DFT results

r2SCAN+rVV10 run on BiCaS2Cl in C2/m finished: theoretical minimum vertical band gap in the presence of SOC = 1.99 eV